First-principles data

Formula, Space group, System, Method, Result
C₃H₃IO₂, Cmce, at 1 GPa, r2SCAN+D3(BJ), longest distance from H to its first shell of neighbours 1.083 Å; change in volume -7.233 %
C₁₀H₁₂N₂, P2₁/c, at 1 GPa, r2SCAN+D3(BJ), longest distance from H to its first shell of neighbours 1.095 Å; change in volume -6.572 %
C₁₁H₇AuIN, P1̄, at 2 GPa, r2SCAN+D3(BJ), longest distance from H to its first shell of neighbours 1.082 Å; change in volume -11.74 %
C₄H₁₀Br₂CuN₁₀, P1̄, at 2 GPa, r2SCAN+D3(BJ), longest distance from H to its first shell of neighbours 1.088 Å; change in volume -8.373 %
C12H12N2Te2, P-1, -, r2SCAN+D3(BJ), longest distance from H to its first shell of neighbours 1.094 Å
C₁₄H₁₂N₂O₄, P1̄, at 6 GPa, r2SCAN+D3(BJ), longest distance from H to its first shell of neighbours 1.086 Å; change in volume -20.25 %
C4H6N4O3S2, P-1, -, r2SCAN+D3(BJ), longest distance from H to its first shell of neighbours 1.094 Å
C₂H₈N₄O₃, P2₁/c, at 1.5 GPa, r2SCAN+D3(BJ), longest distance from H to its first shell of neighbours 1.031 Å; change in volume -6.380 %
Sn₂H₂Cl₄, P2₁/c, at 1.5 GPa, r2SCAN+rVV10, longest distance from H to its first shell of neighbours 1.694 Å; change in volume -10.19 %
C₄H₇BrINTe₂, Cc, -1% uniaxial strain along [001], HSE06, longest distance from H to its first shell of neighbours 1.095 Å; mean transverse strain 0.128 %
C₁₀H₁₀Br₂N₂Pd, C2/m, -1% biaxial strain in the (100) plane, r2SCAN+rVV10, longest distance from H to its first shell of neighbours 1.085 Å; strain normal to the (100) plane 1.297 %
C16H6Cl2N4, P21/c, at 4 GPa, r2SCAN+D3(BJ), longest distance from H to its first shell of neighbours 1.082 Å; change in volume -15.67 %
C₁₈H₈N₄O₂, C2/m, at 4 GPa, r2SCAN+D3(BJ), longest distance from H to its first shell of neighbours 1.080 Å; change in volume -13.39 %
C₁₀H₅Cl₂NO₂, P1̄, at 2 GPa, HSE06+D3, longest distance from H to its first shell of neighbours 1.083 Å; change in volume -11.87 %
C₂₄H₂₈N₂O₄, C2/c, at 2 GPa, r2SCAN+D3(BJ), longest distance from H to its first shell of neighbours 1.090 Å; change in volume -10.89 %
C2H4N2Se2, P21/c, at 0.5 GPa, HSE06+D3, longest distance from H to its first shell of neighbours 1.085 Å; change in volume -4.896 %
C₁₈H₁₀Cl₂, P1̄, at 2 GPa, r2SCAN+D3(BJ), longest distance from H to its first shell of neighbours 1.082 Å; change in volume -9.887 %
C₁₀H₂₀MgO₁₂, P1̄, at 1.5 GPa, r2SCAN+D3(BJ), longest distance from H to its first shell of neighbours 1.094 Å; change in volume -5.856 %
C₁₄H₁₆N₂O₆, P1̄, at 8 GPa, r2SCAN+D3(BJ), longest distance from H to its first shell of neighbours 1.092 Å; change in volume -20.74 %
C₁₆H₈F₆O₆S₂, P1̄, -, HSE06+D3, longest distance from H to its first shell of neighbours 1.081 Å
naphthalene (C₁₀H₈), -, at 1.5 GPa, HSE06+D3, longest distance from H to its first shell of neighbours 1.084 Å; change in volume -9.706 %
C₄H₄GaI₃N₂, P1̄, +0.8% biaxial strain in the (001) plane, r2SCAN+D3(BJ), longest distance from H to its first shell of neighbours 1.083 Å; strain normal to the (001) plane -0.439 %
C₄H₇BrINS₂, Cc, at 3 GPa, r2SCAN+D3(BJ), longest distance from H to its first shell of neighbours 1.095 Å; change in volume -13.43 %
C₈H₁₀, P2₁/c, at 4 GPa, HSE06+D3, longest distance from H to its first shell of neighbours 1.090 Å; change in volume -19.06 %